DFT results

DFT (PBEsol) gives orthorhombic Ge6Ta2Ti(001) surface (C222) (6.7 Å film) an average DOS within approximately ±0.2 eV of the Fermi level of 0.915 states/eV per atom.